With a hydrogen-like model (on r2SCAN's band mass), we obtain for a Cu interstitial defect in 4H-SiC (P6_3mc) (remark: a hydrogen-like estimate) a DD-RSH-CAM donor ionization energy of 0.05 eV and a depth of the deepest CTL from the closest band edge (DD-RSH-CAM functional) of 0.05 eV.
Calculations on a vacancy on the O sublattice in Sr2MgTeO6 (C2/m) with the study of a defect in DD-RSH-CAM (with r2SCAN's lattice and size correction) yield a DD-RSH-CAM donor ionization energy of 3.24 eV and a depth of the deepest CTL from the closest band edge (DD-RSH-CAM functional) of 3.29 eV.
Calculations on interstitial S in BaAgSF (P4/nmm) with the study of a defect in DD-RSH-CAM (with r2SCAN's lattice and size correction) yield a DD-RSH-CAM donor ionization energy of 2.95 eV, a DD-RSH-CAM acceptor transition level of the defect relative to the valence band maximum of 2.88 eV and a depth of the deepest CTL from the closest band edge (DD-RSH-CAM functional) of 0.45 eV.
With the study of a defect in DD-RSH-CAM (with r2SCAN's lattice and size correction), we obtain for Bi on Ti's site in Sc2TiO5 (Cmc21) a DD-RSH-CAM donor ionization energy of 3.22 eV, a DD-RSH-CAM acceptor transition level of the defect relative to the valence band maximum of 3.43 eV and a depth of the deepest CTL from the closest band edge (DD-RSH-CAM functional) of 3.22 eV.
Calculations on interstitial H in N2O (Pnma) with the study of a defect in DD-RSH-CAM (with r2SCAN+rVV10's lattice and size correction) yield a DD-RSH-CAM donor ionization energy of 7.38 eV, a DD-RSH-CAM acceptor transition level of the defect relative to the valence band maximum of 8.04 eV, a depth of the deepest CTL from the closest band edge (DD-RSH-CAM functional) of 4.28 eV and a DD-RSH-CAM formation energy of H_i⁺ at the VBM referenced to H2 gas of -2.92 eV.
Calculations on a S interstitial defect in wurtzite MgSe with the study of a defect in DD-RSH-CAM (with r2SCAN+rVV10's lattice and size correction) yield a DD-RSH-CAM donor ionization energy of 3.55 eV, a DD-RSH-CAM acceptor transition level of the defect relative to the valence band maximum of 3.33 eV and a depth of the deepest CTL from the closest band edge (DD-RSH-CAM functional) of 1.29 eV.
Calculations on a Mg interstitial defect in BiIn2Se4I (Pnma) with the study of a defect in DD-RSH-CAM (in r2SCAN+rVV10's lattice) yield a DD-RSH-CAM donor ionization energy of 0.33 eV and a depth of the deepest CTL from the closest band edge (DD-RSH-CAM functional) of 0.33 eV.
Calculations on interstitial P in beta-As2Te3 (R-3m) with the study of a defect in DD-RSH-CAM (with r2SCAN+rVV10's lattice and size correction) yield a DD-RSH-CAM donor ionization energy of 0.15 eV, a DD-RSH-CAM acceptor transition level of the defect relative to the valence band maximum of 0.22 eV and a depth of the deepest CTL from the closest band edge (DD-RSH-CAM functional) of 0.15 eV.
Calculations on a N interstitial defect in α-ZnP2 with the study of a defect in DD-RSH-CAM (with r2SCAN's lattice and size correction) yield a DD-RSH-CAM donor ionization energy of 1.50 eV, a DD-RSH-CAM acceptor transition level of the defect relative to the valence band maximum of 1.25 eV and a depth of the deepest CTL from the closest band edge (DD-RSH-CAM functional) of 0.93 eV.
With a hydrogen-like model (on r2SCAN+rVV10's band mass), we obtain for a Ga interstitial in BiIn2GaS6 (P2_1/m) (remark: a hydrogen-like estimate) a DD-RSH-CAM donor ionization energy of 0.02 eV.
Calculations on a Si interstitial in InSiTe3 (P-31m) with the study of a defect in DD-RSH-CAM (with r2SCAN+rVV10's lattice and size correction) yield a DD-RSH-CAM donor ionization energy of 0.22 eV and a depth of the deepest CTL from the closest band edge (DD-RSH-CAM functional) of 0.31 eV.
With the study of a defect in DD-RSH-CAM (with r2SCAN's lattice and size correction), we obtain for a F interstitial defect in Al4SnO7 (Pmn2_1) a DD-RSH-CAM donor ionization energy of 3.68 eV, a DD-RSH-CAM acceptor transition level of the defect relative to the valence band maximum of 2.55 eV and a depth of the deepest CTL from the closest band edge (DD-RSH-CAM functional) of 2.55 eV.
Calculations on interstitial H in Ba2SiTe4 (P21/m) with the study of a defect in DD-RSH-CAM (with r2SCAN+rVV10's lattice and size correction) yield a DD-RSH-CAM donor ionization energy of 1.03 eV, a DD-RSH-CAM acceptor transition level of the defect relative to the valence band maximum of 1.13 eV, a depth of the deepest CTL from the closest band edge (DD-RSH-CAM functional) of 1.03 eV and a DD-RSH-CAM formation energy of H_i⁺ at the VBM referenced to H2 gas of 0.57 eV.
With the study of a defect in DD-RSH-CAM (with r2SCAN+rVV10's lattice and size correction), we obtain for interstitial Ca in GeAsSe (Pnna) a DD-RSH-CAM donor ionization energy of 0.74 eV, a DD-RSH-CAM acceptor transition level of the defect relative to the valence band maximum of 2.33 eV and a depth of the deepest CTL from the closest band edge (DD-RSH-CAM functional) of 0.74 eV.
With the study of a defect in DD-RSH-CAM (with r2SCAN+rVV10's lattice and size correction), we obtain for a Cl interstitial defect in wurtzite ZnTe a DD-RSH-CAM donor ionization energy of 2.18 eV, a DD-RSH-CAM acceptor transition level of the defect relative to the valence band maximum of 0.65 eV and a depth of the deepest CTL from the closest band edge (DD-RSH-CAM functional) of 0.65 eV.
With the study of a defect in DD-RSH-CAM (with r2SCAN+rVV10's lattice and size correction), we obtain for interstitial H in stannite Cu2ZnSiTe4 (I-42m) a DD-RSH-CAM donor ionization energy of 0.91 eV, a DD-RSH-CAM acceptor transition level of the defect relative to the valence band maximum of 0.47 eV, a depth of the deepest CTL from the closest band edge (DD-RSH-CAM functional) of 0.47 eV and a DD-RSH-CAM formation energy of H_i⁺ at the VBM referenced to H2 gas of 1.49 eV.
With the study of a defect in DD-RSH-CAM (with r2SCAN+rVV10's lattice and size correction), we obtain for a S interstitial in S8O (Pca2_1) a DD-RSH-CAM donor ionization energy of 3.85 eV, a DD-RSH-CAM acceptor transition level of the defect relative to the valence band maximum of 3.89 eV and a depth of the deepest CTL from the closest band edge (DD-RSH-CAM functional) of 0.59 eV.
Calculations on a P interstitial in Cu3PSe4 (Pmn2_1) with the study of a defect in DD-RSH-CAM (with r2SCAN's lattice and size correction) yield a DD-RSH-CAM donor ionization energy of 1.74 eV, a DD-RSH-CAM acceptor transition level of the defect relative to the valence band maximum of 1.14 eV and a depth of the deepest CTL from the closest band edge (DD-RSH-CAM functional) of 0.65 eV.
With the study of a defect in DD-RSH-CAM (with r2SCAN+rVV10's lattice and size correction), we obtain for a Zn interstitial defect in greenockite (CdS) a DD-RSH-CAM donor ionization energy of 0.29 eV and a depth of the deepest CTL from the closest band edge (DD-RSH-CAM functional) of 0.54 eV.
Calculations on a S antisite on the Al site in ZnAl4S7 (Pmn2_1) with the study of a defect in DD-RSH-CAM (on r2SCAN+rVV10's structures) yield a DD-RSH-CAM donor ionization energy of 3.94 eV, a DD-RSH-CAM acceptor transition level of the defect relative to the valence band maximum of 1.28 eV and a depth of the deepest CTL from the closest band edge (DD-RSH-CAM functional) of 2.05 eV.
Calculations on a H interstitial defect in orthorhombic SiS2 with the study of a defect in DD-RSH-CAM (with r2SCAN+rVV10's lattice and size correction) yield a DD-RSH-CAM donor ionization energy of 2.14 eV, a DD-RSH-CAM acceptor transition level of the defect relative to the valence band maximum of 2.92 eV, a depth of the deepest CTL from the closest band edge (DD-RSH-CAM functional) of 2.14 eV and a DD-RSH-CAM formation energy of H_i⁺ at the VBM referenced to H2 gas of -0.51 eV.
Calculations on a Cl interstitial defect in beta-GeSe2 with the study of a defect in DD-RSH-CAM (with r2SCAN+rVV10's lattice and size correction) yield a DD-RSH-CAM donor ionization energy of 1.62 eV, a DD-RSH-CAM acceptor transition level of the defect relative to the valence band maximum of 1.62 eV and a depth of the deepest CTL from the closest band edge (DD-RSH-CAM functional) of 1.62 eV.
Calculations on a substitutional P impurity at the Ge site in GeSeS (P2_1/c) with the study of a defect in DD-RSH-CAM (with r2SCAN+rVV10's lattice and size correction) yield a DD-RSH-CAM donor ionization energy of 1.15 eV, a DD-RSH-CAM acceptor transition level of the defect relative to the valence band maximum of 2.50 eV and a depth of the deepest CTL from the closest band edge (DD-RSH-CAM functional) of 1.15 eV.
Calculations on a Cu interstitial defect in GaAlP2 (P-4m2) with a hydrogen-like model (on r2SCAN's band mass) (remark: a hydrogen-like estimate) yield a DD-RSH-CAM donor ionization energy of 0.07 eV and a depth of the deepest CTL from the closest band edge (DD-RSH-CAM functional) of 0.07 eV.
With the study of a defect in DD-RSH-CAM (with r2SCAN+rVV10's lattice and size correction), we obtain for a Mg interstitial defect in InSeS (P2_1/c) a DD-RSH-CAM donor ionization energy of 1.46 eV and a depth of the deepest CTL from the closest band edge (DD-RSH-CAM functional) of 1.02 eV.
With the study of a defect in DD-RSH-CAM (in r2SCAN's lattice), we obtain for a Pd interstitial defect in CuAu-ordered Ga2AsP a DD-RSH-CAM donor ionization energy of 1.76 eV and a depth of the deepest CTL from the closest band edge (DD-RSH-CAM functional) of 0.15 eV.
Calculations on a H interstitial defect in Ag2Ga2Se3S (C2) with the study of a defect in DD-RSH-CAM (with r2SCAN's lattice and size correction) yield a DD-RSH-CAM donor ionization energy of 0.28 eV, a DD-RSH-CAM acceptor transition level of the defect relative to the valence band maximum of 1.89 eV, a depth of the deepest CTL from the closest band edge (DD-RSH-CAM functional) of 0.28 eV and a DD-RSH-CAM formation energy of H_i⁺ at the VBM referenced to H2 gas of 0.17 eV.
Calculations on a substitutional Ti impurity at the In site in luzonite-type InGa3As4 with the study of a defect in DD-RSH-CAM (with r2SCAN+rVV10's lattice and size correction) yield a DD-RSH-CAM donor ionization energy of 1.14 eV.
Calculations on a F interstitial defect in AlS (R3m) with the study of a defect in DD-RSH-CAM (with r2SCAN+rVV10's lattice and size correction) yield a DD-RSH-CAM donor ionization energy of 0.47 eV, a DD-RSH-CAM acceptor transition level of the defect relative to the valence band maximum of 2.23 eV and a depth of the deepest CTL from the closest band edge (DD-RSH-CAM functional) of 0.47 eV.
Calculations on a N interstitial defect in MgCdSi2As4 (I-4) with the study of a defect in DD-RSH-CAM (with r2SCAN's lattice and size correction) yield a DD-RSH-CAM donor ionization energy of 1.64 eV, a DD-RSH-CAM acceptor transition level of the defect relative to the valence band maximum of 0.88 eV and a depth of the deepest CTL from the closest band edge (DD-RSH-CAM functional) of 0.88 eV.
With the study of a defect in DD-RSH-CAM (with r2SCAN's lattice and size correction), we obtain for interstitial Ca in zinc-blende GaAs (F-43m) a DD-RSH-CAM donor ionization energy of 0.12 eV and a depth of the deepest CTL from the closest band edge (DD-RSH-CAM functional) of 0.12 eV.
With the study of a defect in DD-RSH-CAM (with r2SCAN's lattice and size correction), we obtain for Sn on Bi's site in La4Bi2O9 (P1) a DD-RSH-CAM donor ionization energy of 1.35 eV, a DD-RSH-CAM acceptor transition level of the defect relative to the valence band maximum of 3.32 eV and a depth of the deepest CTL from the closest band edge (DD-RSH-CAM functional) of 1.35 eV.